Simulation summary

| Compound | Space group | Case | Functional | Remark | Result |
|---|---|---|---|---|---|
| D022 Pd3Nb | I4/mmm | - | PBEsol | - | N(E) within ~0.2 eV of E_F 0.467 states/eV per atom; mean carrier speed at the Fermi energy 4.585 10⁵ m/s |
| Hf2C | P-3m1 | - | LDA | - | N(E) within ~0.2 eV of E_F 0.688 states/eV per atom; mean carrier speed at the Fermi energy 3.247 10⁵ m/s |
| HgZn3Ca3 | Imm2 | - | HISS | - | N(E) within ~0.2 eV of E_F 0.558 states/eV per atom |
| CoRuTi2Sb2 | R3m | - | PBEsol | - | N(E) within ~0.2 eV of E_F 0.896 states/eV per atom |
| InTi2Hf2 | Pmmm | +1% biaxial strain in the (001) plane | r2SCAN | - | N(E) within ~0.2 eV of E_F 0.948 states/eV per atom; average in-plane stress (σ_xx + σ_yy)/2 (tensile > 0) 1.674 GPa |
| ZnTi2N MAX phase | - | - | HSE06 | - | N(E) within ~0.2 eV of E_F 0.332 states/eV per atom; Voigt–Reuss–Hill shear modulus 111.7 GPa; VRH-averaged elastic modulus E 270.2 GPa; c11 341.0 GPa; c12 88.93 GPa; c13 64.70 GPa |
| Ga3Zn | P4/mmm | +1.5% uniaxial strain along [110], other dimensions held | rMGGAC | doubtful: the run may have ended in a false, metastable or unconverged electronic or spin state | N(E) within ~0.2 eV of E_F 0.373 states/eV per atom; mean carrier speed at the Fermi energy 12.53 10⁵ m/s |
| MoTa2O6 | P-31m | - | r2SCAN | - | N(E) within ~0.2 eV of E_F 0.429 states/eV per atom; spin polarisation of the electronic states near the Fermi level 7.29 %; largest atomic spin magnetic moment 2.046 Bohr magnetons |
| AlLiPdSc | F-43m | on the lattice of ScNiLiAl | HSE06 | - | N(E) within ~0.2 eV of E_F 0.574 states/eV per atom; mean carrier speed at the Fermi energy 4.197 10⁵ m/s; Voigt–Reuss–Hill shear modulus 59.06 GPa; VRH-averaged elastic modulus E 155.1 GPa; c11 192.2 GPa; c12 111.2 GPa |
| Ni8N | Fm-3m | +0.5% uniaxial strain along [001] | LDA | - | N(E) within ~0.2 eV of E_F 1.421 states/eV per atom; spin polarisation of the electronic states near the Fermi level -36.90 %; largest atomic spin magnetic moment 0.568 Bohr magnetons |
| Ga2InBSb4 | R3m | - | MS1 | - | N(E) within ~0.2 eV of E_F 0.065 states/eV per atom |
| CeN | Fm-3m | - | PBEsol | - | N(E) within ~0.2 eV of E_F 1.216 states/eV per atom; mean carrier speed at the Fermi energy 2.365 10⁵ m/s |